Computed values

With GGA-PBE, we obtain for TlInAsBr (Fmmm) (+3% biaxial strain in the (001) plane) (remark: doubtful) a density of states within about 0.2 eV of the Fermi level of 0.144 states/eV per atom.